First-principles data

1. InGa$_{3}$P$_{2}$Sb$_{2}$ in Fmm2: DFT (PBE) (remark: doubtful: it includes the strain energy of another functional's geometry) Ga$_{2}$PSb–In$_{2}$PSb mixing energy (P$\bar{4}$m2 endmembers as reference) 8.036 meV/atom